Simulation summary

When polar orthorhombic (Pca21) ZrO2 ((101) film at 0% biaxial strain, lowest unconstrained path found for polarization reversal in 32 formula units) is calculated with DFT (PBEsol) (remark: not checked against measurements; its saddle is one of uniform reversal), the ΔE_sw (switching barrier) is 42.7 meV per formula unit.

When polar orthorhombic HfO2 (space group 29) with a cation-site Ce fraction of 12.5% (film orientation (001), 0% biaxial strain, single quasi-random Hf28Ce4O64 supercell, lowest unconstrained path located for switching 32 formula units) is calculated with DFT (r2SCAN) (remark: not checked against measurements), the ΔE_sw (switching barrier) is 43.4 meV per formula unit.

We ran DFT (PBEsol) on Sc/V co-substituted Pca2₁ HfO2 (Sc on 3.12% of cation sites, V on 3.12% of cation sites) (mechanically free, single SQS configuration Hf30ScVO64, uniform polarization flip, spacer layers turn polar and polar layers turn into spacers) (remark: not checked against measurements; another path to the same state is lower) and found that its ΔE_sw (switching barrier) is 69.1 meV per formula unit.

When polar orthorhombic (Pca21) Hf0.5Zr0.5O2 with Sr on 6.25% of the cation sites and W on 6.25% of the cation sites (stress-free, one quasi-random Hf14Zr14Sr2W2O64 cell, lowest unconstrained path found for polarization reversal in 32 formula units) is calculated with DFT-LDA (remark: not checked against measurements), the ΔE_sw (switching barrier) is 18.5 meV per formula unit.